amorphous Zn74Hf15Sn11 oxide / r2SCAN+rVV10 (remark: a learned potential made the glass) / Cahill-Pohl minimum thermal conductivity at 300 K 0.94 W/(m K) / Cahill-Pohl minimum thermal conductivity at high temperature 1.1 W/(m K) / longitudinal speed of sound 5.04 km/s / transverse speed of sound 2.49 km/s
amorphous zinc tin indium gallium oxide (Sn/(Zn+Sn+In+Ga) = 0.28, In/(Zn+Sn+In+Ga) = 0.24, Ga/(Zn+Sn+In+Ga) = 0.18) / r2SCAN+rVV10 (remark: a learned potential made the glass) / Cahill-Pohl minimum thermal conductivity at 300 K 0.95 W/(m K) / Cahill-Pohl minimum thermal conductivity at high temperature 1.1 W/(m K) / longitudinal speed of sound 5.09 km/s / transverse speed of sound 2.56 km/s